Simulation summary

monoclinic arsenic triselenide (P2₁/c, no. 14), tungsten interstitial, using elemental reference phases for the atomic chemical potentials by rev-vdW-DF2 with HSE06 band edges (remark: a lower state may be missing; not checked against measurements) → E_form (EF at midgap) 1.61 eV, most stable charge state with the Fermi level at midgap 0.00 e
cassiterite (tin dioxide), lanthanum replacing tin, using elemental reference phases for the atomic chemical potentials by HSE06 (remark: a lower state may be missing; a hybrid suits this metal reservoir poorly; not checked against measurements) → E_form (EF at midgap) -1.36 eV, most stable charge state with the Fermi level at midgap -1 e, formation energy at the VBM for charge state +1 -0.88 eV, formation energy at the VBM for charge state 0 -0.53 eV, formation energy at the VBM for charge state -1 0.07 eV